DFT results

compound, symmetry, theory, result
CaLa2MgRu, P4/mmm, r²SCAN, nearest-neighbour La–Ru distance 2.70 Å; nearest-neighbour Mg–Ru distance 2.77 Å; nearest-neighbour Ca–Mg distance 3.82 Å
La4Bi2Te, I-42d, r2SCAN+rVV10, nearest-neighbour La–Te distance 3.20 Å; nearest-neighbour La–Bi distance 3.27 Å
cubic Ba2AuP, Fm-3m, r2SCAN+rVV10, nearest-neighbour Ba–Au distance 3.39 Å; nearest-neighbour Ba–P distance 3.39 Å
tetragonal TiMnIr2, P4/mmm, r²SCAN, nearest-neighbour Mn–Ir distance 2.67 Å; nearest-neighbour Ti–Ir distance 2.67 Å
monoclinic Sc2Zn3Al3, Pm, r²SCAN, d_NN(Al–Al) 2.76 Å; nearest-neighbour Zn–Al distance 2.76 Å; nearest-neighbour Sc–Zn distance 2.82 Å
orthorhombic Sr2YCu4O8, Cmmm, r²SCAN, nearest-neighbour Cu–O distance 1.81 Å; nearest-neighbour Y–O distance 2.37 Å; nearest-neighbour Sr–O distance 2.69 Å
tetragonal Ca2Pd2Pt4P, I4/mmm, r²SCAN, nearest-neighbour Pt–P distance 2.27 Å; nearest-neighbour Pd–P distance 2.31 Å; nearest-neighbour Ca–Pd distance 3.00 Å
orthorhombic Ni5Ir3, Cmmm, r²SCAN, nearest-neighbour Ni–Ir distance 2.52 Å; d_NN(Ni–Ni) 2.54 Å
tetragonal V2Fe3, I4/mmm, r²SCAN, d_NN(Fe–Fe) 2.51 Å; nearest-neighbour V–Fe distance 2.52 Å
monoclinic Na2Mn2(C2O4)3·2H2O, P21/c, r2SCAN+U+rVV10, nearest-neighbour H–O distance 0.98 Å; nearest-neighbour C–O distance 1.25 Å; nearest-neighbour Mn–O distance 2.14 Å; nearest-neighbour Na–O distance 2.30 Å
CuAl2Se4, P-42m, r²SCAN, nearest-neighbour Al–Se distance 2.40 Å; nearest-neighbour Cu–Se distance 2.42 Å
trigonal SrPbZn2O2S2, P3m1, r²SCAN, nearest-neighbour Zn–O distance 1.90 Å; nearest-neighbour Sr–O distance 2.37 Å; nearest-neighbour Zn–S distance 2.39 Å; nearest-neighbour Pb–O distance 2.42 Å